Relaxed structures from a DFT study of the gas-phase protolysis TaH3Br2 + H2 → TaH4Br + HBr

They can include metastable forms and fragments. Learned potentials proposed many of the starting structures.

The products' complex (2 Br, 5 H and 1 Ta atoms, singlet), relaxed in ωB97X-D3(BJ):
8
pbc="F F F"
Ta -0.171 -0.118 -0.482
Br 0.89 1.199 1.647
Br -2.435 0.723 -0.345
H 0.245 -0.226 -2.164
H -0.292 -1.714 -1.158
H 1.093 1.034 -0.961
H 0.401 0.473 2.777
H 0.269 -1.371 0.685
